DFT results

| Formula | Symmetry | Case | Method | Result |
|---|---|---|---|---|
| (110)-oriented Rh4CrTi5 surface | P4/mmm, tetragonal | film thickness 4.2 Å | PBEsol+DMFT | highest long-lived on-site d-electron moment in the paramagnetic (PM) phase 0.689 μ_B; maximum instantaneous local moment of a d shell 2.182 μ_B; quasiparticle mass enhancement 1.283 |
| Rh3Mn2Li | P4/mmm, tetragonal | - | PBEsol+DMFT | highest long-lived on-site d-electron moment in the paramagnetic (PM) phase 3.681 μ_B; maximum instantaneous local moment of a d shell 3.838 μ_B |
| (10-10)-oriented GaCuMn surface | P-62m, hexagonal | film thickness 14.1 Å | PBEsol+DMFT | highest long-lived on-site d-electron moment in the paramagnetic (PM) phase 3.719 μ_B; maximum instantaneous local moment of a d shell 3.822 μ_B |
| Hf6CoP2 | P31m | - | PBEsol+DMFT | highest long-lived on-site d-electron moment in the paramagnetic (PM) phase 0.075 μ_B; maximum instantaneous local moment of a d shell 1.424 μ_B |
| V2ScB6 | P6/mmm, hexagonal | - | PBEsol+DMFT | highest long-lived on-site d-electron moment in the paramagnetic (PM) phase 0.148 μ_B; maximum instantaneous local moment of a d shell 1.781 μ_B |
| Fe6SiGe | P4/mmm, tetragonal | - | PBEsol+DMFT | highest long-lived on-site d-electron moment in the paramagnetic (PM) phase 2.362 μ_B; maximum instantaneous local moment of a d shell 2.617 μ_B |
| NiCoGe | Pmc21, orthorhombic | - | PBEsol+DMFT | highest long-lived on-site d-electron moment in the paramagnetic (PM) phase 0.285 μ_B; maximum instantaneous local moment of a d shell 1.426 μ_B |
| (11-20)-oriented Cu2NiPd surface | R-3m, rhombohedral | film thickness 3.9 Å | PBEsol+DMFT | highest long-lived on-site d-electron moment in the paramagnetic (PM) phase 0.681 μ_B; maximum instantaneous local moment of a d shell 1.018 μ_B; quasiparticle mass enhancement 2.571 |
| CsMnVCl6 | P312 | - | PBEsol+DMFT | highest long-lived on-site d-electron moment in the paramagnetic (PM) phase 4.859 μ_B; maximum instantaneous local moment of a d shell 4.873 μ_B |
| NiPtFe2 | I4/mmm, tetragonal | - | PBEsol+DMFT | highest long-lived on-site d-electron moment in the paramagnetic (PM) phase 2.314 μ_B; maximum instantaneous local moment of a d shell 2.643 μ_B |
| Zn5CuIr2 | I4/mmm, tetragonal | ruthenium dopant on an iridium site (Ru_Ir), substituted fraction x = 1/8 | PBEsol+DMFT | highest long-lived on-site d-electron moment in the paramagnetic (PM) phase 0.120 μ_B; maximum instantaneous local moment of a d shell 1.323 μ_B |
| AlFe2 | - | thin film exposing the (0001) face, ≈10-Å-thick layer, film plane {111} in the underlying cubic frame | PBEsol+DMFT | highest long-lived on-site d-electron moment in the paramagnetic (PM) phase 2.302 μ_B; maximum instantaneous local moment of a d shell 2.537 μ_B |